Formula; System; Theory; Work function [eV]
kappa-phase Hf9W4B; (10-11)-oriented surface; DFT (r2SCAN); 3.94